First-principles data

PBEsol run on Hf2TiVN4 (Cmmm, orthorhombic), -1% (001) biaxial strain finished: mean density of states in a window of roughly ±0.2 eV centred on E_F = 0.428 states/eV per atom, spin polarization ratio near the Fermi energy = -2.57 %, maximum spin magnetic moment on a single atom = 1.089 μB, strain energy E_s = 3.929 meV atom⁻¹, mean in-plane stress σ_∥ (positive = tensile) = -5.940 GPa
PBE run on AlSb (P63/mmc) finished: mean density of states in a window of roughly ±0.2 eV centred on E_F = 0.615 states/eV per atom